First-principles data

Ba4Ca2NdAgHf8O24 in Pmm2, no. 25 was studied in r2SCAN, where its G equals 95 GPa and its elastic modulus equals 240 GPa. Within DD-r2SCANH with spin-orbit coupling, MgHfSb2O8 in Cmmm, no. 65 is found to have a DD-r²SCANH Eg(min. direct) − Eg(fundamental) of 0.00 eV. Hf4C3Cl2 in P-3m1 was studied in r2SCAN+D4, where its bulk elastic modulus equals 76 GPa. Within phonons alone in r2SCAN, at 300 K, Tb2Ni6InAl9 in P6/mmm, no. 191 is found to have a mean free path of conduction electrons at 300 K with the r2SCAN meta-GGA of 12.1 nm. Within r2SCAN, Mo2O3F in P21 is found to have a bulk elastic modulus of 204 GPa. The (102) surface of (C2H6)(CH4)(HCl)2(PCl2F) in P1, no. 1 was studied in r2SCAN+rVV10 (remark: perhaps lowered by a distortion), where its γ_surf equals 0.10 J/m². Na2In2Bi2Sb5As in P21/m, no. 11 was studied in r2SCAN, where its G equals 12 GPa and its elastic modulus equals 31 GPa. Within Boltzmann equation in PET-MAD, on a structure that the potential relaxed and DFT didn't, SnWO4 in P213, no. 198 (temperature: 300) is found to have a mean frequency-normalised phonon linewidth at 300 K from MLIP-based Boltzmann transport of 23.40 %.